Calculated properties

Formula	Space group	System	Functional	Remark	Result
CS2	P4_2/mnm	-	vdW-DF-cx	doubtful	directionally averaged hole effective mass (harmonic mean) 1.212 m₀
Mg3GeZn3O7	R3m	using the Mg3CdZn3O7 cell parameters	PBEsol	doubtful: the gap is so narrow that the bands may be inverted	directionally averaged hole effective mass (harmonic mean) 2.583 m₀
HfZr2S5Te	P1	-	optPBE-vdW	-	directionally averaged hole effective mass (harmonic mean) 0.364 m₀
TiSi4C5	R3m	uniaxial strain ε = -1% along [1-100]	GFN1-xTB (tight binding)	-	directionally averaged hole effective mass (harmonic mean) 1.324 m₀; strain energy 1.097 meV per atom; σ_uniaxial (tensile > 0) -3.091 GPa
CeNF	R-3m	[1-100], [0001] shear strain component = +3.6%	PBEsol	doubtful	directionally averaged hole effective mass (harmonic mean) 1.425 m₀
ordered W0.5Mo0.5O3	R3m	biaxial ε∥ = -1.5%, (0001) plane	PBEsol	doubtful	directionally averaged hole effective mass (harmonic mean) 1.684 m₀
InSe	-	two-dimensional (2D) nanosheet	PBEsol+D3(BJ)	-	directionally averaged hole effective mass (harmonic mean) 3.618 m₀
Mg4SiGe3P2As6	P1	+1.5% uniaxial strain along [001]	PBEsol	-	directionally averaged hole effective mass (harmonic mean) 0.196 m₀; strain energy 0.999 meV per atom; σ_uniaxial (tensile > 0) 0.909 GPa
HBr phase III	-	biaxial ε∥ = +1.2%, (001) plane	r2SCAN+D3(BJ)	-	directionally averaged hole effective mass (harmonic mean) 1.273 m₀; strain energy 0.091 meV per atom; mean biaxial stress (tension positive) 0.119 GPa
H4Hg2N2BrCl	Pmm2	-1.2% biaxial strain in the (001) plane	PBEsol	doubtful	directionally averaged hole effective mass (harmonic mean) 0.769 m₀
ordered Sc0.75Al0.125Ga0.125N	C2	-	PBEsol	-	directionally averaged hole effective mass (harmonic mean) 0.450 m₀
Mg4ZnCdO6	C2	-	r2SCAN	-	directionally averaged hole effective mass (harmonic mean) 0.952 m₀
Pb2HfSnO6	Fm-3m	-	AM05	doubtful	directionally averaged hole effective mass (harmonic mean) 1.532 m₀
NaCaSbCl6	P312	-	r2SCAN	-	directionally averaged hole effective mass (harmonic mean) 1.513 m₀; G_Hill 8.98 GPa; Young's modulus E in the Hill approximation 23.60 GPa; elastic stiffness c11 38.92 GPa; elastic stiffness c12 20.48 GPa
Rb2TeAt6	I4/m	-	r2SCAN	doubtful	directionally averaged hole effective mass (harmonic mean) 0.639 m₀
ordered Cs0.5Li0.5O	C2/c	-	LDA	-	directionally averaged hole effective mass (harmonic mean) 2.388 m₀
ordered Ba0.5Ca0.5Mg2Bi2	Cmme	-	r2SCAN	-	directionally averaged hole effective mass (harmonic mean) 0.274 m₀
SbOBr	P4/nmm	+4.5% (001) biaxial strain, out-of-plane dimension fixed	r2SCAN+rVV10	-	directionally averaged hole effective mass (harmonic mean) 0.898 m₀; strain energy 42.83 meV per atom; mean biaxial stress (tension positive) 7.021 GPa
BaAg2GeS3Se	P2_1	-	PBEsol	-	directionally averaged hole effective mass (harmonic mean) 0.424 m₀
CsGeS3	P-1	-	PBEsol	-	directionally averaged hole effective mass (harmonic mean) 2.032 m₀
CdBH5	C2/c	-	SOGGA	-	directionally averaged hole effective mass (harmonic mean) 0.826 m₀
K3Ba6SbP2O3	C2/m	-	HLE16	-	directionally averaged hole effective mass (harmonic mean) 0.528 m₀
BeAg2GeS4	I-4	-	SOGGA	-	directionally averaged hole effective mass (harmonic mean) 0.501 m₀; median energy of optical transitions 5.127 eV
YbAsO4	I4_1/amd	uniaxial strain ε = -1.5% along [001]	r2SCAN	4f levels left out	directionally averaged hole effective mass (harmonic mean) 2.709 m₀; strain energy 2.808 meV per atom; σ_uniaxial (tensile > 0) -4.585 GPa
C5H4P2O3Te2	P-1	-	rVV10	doubtful	directionally averaged hole effective mass (harmonic mean) 1.248 m₀
CaAu2SiS4	I222	-	r2SCAN	-	directionally averaged hole effective mass (harmonic mean) 0.533 m₀
Ba2SrI6	P-62m	-	PBEsol	-	directionally averaged hole effective mass (harmonic mean) 0.790 m₀; G_Hill 11.86 GPa; Young's modulus E in the Hill approximation 31.01 GPa; elastic stiffness c11 42.98 GPa; elastic stiffness c12 22.72 GPa
Mg8SSe7	P3m1	-4.5% biaxial strain in the (0001) plane	vdW-DF-C09	-	directionally averaged hole effective mass (harmonic mean) 0.654 m₀
Mg2As2O7	P-1	-	rSCAN	-	directionally averaged hole effective mass (harmonic mean) 3.979 m₀; median energy of optical transitions 11.09 eV
Pb4CaTe5	R-3m	-	r2SCAN	-	directionally averaged hole effective mass (harmonic mean) 0.163 m₀
C2H6Cl5SeTa	Cmc2_1	-	r2SCAN+D3(BJ)	-	directionally averaged hole effective mass (harmonic mean) 4.212 m₀
C6H10Cl4N4Pt	P-1	at 1 gigapascals	HISS	doubtful	directionally averaged hole effective mass (harmonic mean) 3.762 m₀